PBE run on InGa2AlO6 (space group R3), +1.5% biaxial strain in the (0001) plane, other dimensions held finished: harmonic mean of the directional hole effective masses = 1.775 m_0, strain energy = 6.619 meV atom⁻¹, direction-averaged in-plane stress σip (positive for tension) = 6.864 GPa